DFT results

Formula	Space group	System	Theory	Electronic band gap from r²SCAN with its own on-site U and no intersite V [eV]	measured
Cs₂F₆NiPd	P4/mmm	element: Pd	r2SCAN+U (U by linear response)	4.61	-
CrF₆Pd	P1̄	element: Cr	r2SCAN+U (U by linear response)	1.99	-
MnCl2	P-1	element: Mn	r2SCAN+U (U by linear response)	4.84	-
La2NiO4	I4/mmm	element: Ni	r2SCAN+U (U by linear response)	2.35	band gap = 4.0 eV (K2NiF4 type)